Simulation summary

Q: What does r2SCAN meta-GGA give for AuAgPt<sub>8</sub> (P2/m)?
A: The electronic density of states near the Fermi level (within about 0.4 eV) is 1.170 states/eV per atom, the Hill-averaged shear modulus G<sub>H</sub> is 53.25 GPa, the isotropic Young's modulus in the Voigt–Reuss–Hill (VRH) scheme is 148.6 GPa, the maximum phonon frequency at Γ (simulation cell) is 205.0 cm-1, the mixing enthalpy with respect to R-3m Pt<sub>4</sub>Ag and R-3m Pt<sub>4</sub>Au is -7.058 meV per atom and the polycrystalline Poisson's ratio ν (Hill average) is 0.395.

Task: estimate the HSE06 hybrid DFT result for InAl3N3As (R3m) (+1.5% biaxial strain in the (0001) plane).
Answer: calculated energy gap 0.00 eV

Q: What does HSEsol give for GaTiSc<sub>2</sub> (P4/mmm)?
A: The electronic density of states near the Fermi level (within about 0.2 eV) is 0.679 states/eV per atom, the average Fermi velocity is 4.252 10⁵ m/s, the Hill-averaged shear modulus G<sub>H</sub> is 53.92 GPa, the isotropic Young's modulus in the Voigt–Reuss–Hill (VRH) scheme is 134.5 GPa, the C<sub>11</sub> is 155.9 GPa and the C<sub>12</sub> is 30.04 GPa.

Task: estimate the r2SCAN meta-GGA result for Ba2SrB2O6 (R-3m) (remark: doubtful).
Answer: in-plane (⊥ c) lattice thermal conductivity at 300 K 1.512 W m⁻¹ K⁻¹

Q: What does DFT (PBEsol) give for W2CrFe (Fm-3m) (on the lattice of Ta2CrFe) (remark: without LO-TO splitting)?
A: The highest phonon wavenumber at q = 0 (without LO–TO splitting) is 252 cm-1.

Q: What does r²SCAN+D3(BJ)+SOC give for Pt<sub>2</sub>TaS<sub>3</sub>TeSe<sub>2</sub> (Cm) (remark: doubtful: it includes the strain energy of another functional's geometry)?
A: The mixing enthalpy with respect to Cm TaPt<sub>2</sub>S<sub>3</sub>Se<sub>3</sub> and Cm TaPt<sub>2</sub>S<sub>3</sub>Te<sub>3</sub> is -27.55 meV per atom.

Q: What does HSE06+D3(BJ) give for GeSn<sub>2</sub>S<sub>6</sub> (R-3)?
A: The calculated smallest direct gap is 2.201 eV, the directionally averaged hole effective mass (harmonic mean) is 0.935 mₑ, the Hill-averaged shear modulus G<sub>H</sub> is 28.91 GPa, the isotropic Young's modulus in the Voigt–Reuss–Hill (VRH) scheme is 71.32 GPa, the C<sub>11</sub> is 158.3 GPa and the C<sub>12</sub> is 42.27 GPa.

Task: estimate the PET-MAD-S 1.6 (machine-learned potential) result for Rb5ClI4 (Immm) (remark: without LO-TO splitting).
Answer: highest phonon wavenumber at q = 0 (without LO–TO splitting) 113 cm-1